When tetragonal GaMn7N2 (No. 123) is calculated with r²SCAN, the real part of the dielectric function at 633 nm is 4.3 and the imaginary dielectric function ε_2(633 nm) is 17.

We ran r²SCAN on monoclinic In4Zn2Y3 (No. 12) and found that its L* value is 76, its CIELAB a* is -2, its yellowness (b*) is -2 and its chroma C* is 2.

When Li8PbO6 (R-3) is calculated with r²SCAN, the ⟨q_Bader⟩(Li) is 0.88 e, the ⟨q_Bader⟩(Pb) is 2.02 e and the ⟨q_Bader⟩(O) is -1.51 e.

We ran r²SCAN+rVV10 on triclinic C49H26 (No. 1) and found that its ⟨q_Bader⟩(C) is -0.02 e and its ⟨q_Bader⟩(H) is 0.05 e.